Formula  Space group  Case  Functional  Result
SnSi4Ge5  I-4  +2% uniaxial strain along [100]  GFN1-xTB (tight binding)  atomic volume 24 Å³/atom
manganese(II) telluride (MnTe)  P6_3/mmc  pressurized to 2 GPa  PBEsol  (V − V0)/V0 -4.795 %